Calculated properties

Calculations on the etch step (*O)Si(OH)3 + H2O(g) + H2O(g) → *OH + H2O(g) + Si(OH)4(g) (H2O breaking the last Si-O back bond, with a second H2O as the proton's relay; once the site has reacted with 2 H2O) on amorphous SiO2 with 1.4 free OH per nm² (at the Si that starts bonded to O at 1.62, O at 1.62, O at 1.63 and O at 1.64 Å, whose 1.64 Å bond breaks, 1.45 nm² cell) with transition-state theory on HSE06-D3(BJ)//r2SCAN+rVV10 with a ωB97M-V cluster correction (remark: r2SCAN+rVV10 missed its lab check on barriers; a higher saddle may lie on the way; one patch of a glass that a learned potential made; one site of one small amorphous model; the products lie above the transition state; the surface is metastable, as it has a lower form) yield a log10(k/s⁻¹) for barrier crossing from the adsorbed state at 25 °C of -7.7, a log10(k/s⁻¹) for barrier crossing from the adsorbed state at 250 °C of 0.6 and a log10(k/s⁻¹) for barrier crossing from the adsorbed state at 600 °C of 5.0.